Calculated properties

With HSE06, we obtain for the point defect As$_\text{Ge}$ (next to 1 Ge, 3 Rh and 5 Y) in Y$_{3}$RhGe$_{3}$ (yttrium rhodium germanide) [P-1, No. 2] (1 in 12) (remark: doubtful: it includes the strain energy of another functional's geometry) a substitutional energy of -0.53 eV.
With MS-PBEl, we obtain for the (110) surface of Nb2MoNi [P4/mmm] (9.1 Å film) (remark: doubtful) a density of electronic states g(E) within roughly 0.2 eV on either side of the Fermi level of 0.864 states/eV per atom.
With AM05, we obtain for BaRu2Ge2 [Fddd] a calculated energy gap of 0.00 eV.
With optB88-vdW, we obtain for the Au-Ag-Al compound Au$_{4}$Ag$_{3}$Al [P4/mmm, No. 123] a density of electronic states g(E) within roughly 0.2 eV on either side of the Fermi level of 0.273 states/eV per atom.
Calculations on Ca substituting for La in LaRu4B4 [P42/n] (1 in 4) with PBEsol yield a density of electronic states g(E) within roughly 0.4 eV on either side of the Fermi level of 0.552 states/eV per atom.
Calculations on the (001) face of UPb$_{2}$TeO$_{8}$ [P2$_{1}$/c, No. 14] (7.9 Å film) with r2SCAN yield a γ$_{surf}$ of 0.64 J/m^2.
Calculations on Zr$_{2}$TiSi$_{2}$ (zirconium titanium silicide) [P4/mbm, No. 127] with r2SCAN yield a density of electronic states g(E) within roughly 0.4 eV on either side of the Fermi level of 0.812 states/eV per atom and an energy of mixing ΔE$_{mix}$ (reference states: Ti$_{3}$Si$_{2}$ and Zr$_{3}$Si$_{2}$, both in space group P4/mbm) of -5.857 meV/atom.
With PBEsol, we obtain for the Ti-Fe-Co compound TiFe$_{2}$Co$_{5}$ [I4/mmm, No. 139] a volume of 11.2 Å^3/atom.